Computed values

## ScYGeSiO7 (P1)
DFT (r2SCAN) results
remark: doubtful: it includes the strain energy of another functional's geometry
energy of mixing from Y2GeSiO7 and Sc2GeSiO7 in the Cm structure: -3.938 meV/atom